Computed values

formula  symmetry  case  method  result
WC-type NbN  P-6m2  -  GGA-PBE  DOS within ~0.2 eV of E_F 0.113 states/eV per atom
(11-20) α-GeTe surface  -  slab thickness = 10.4 Å  revPBE+SOC  ionization potential 4.51 eV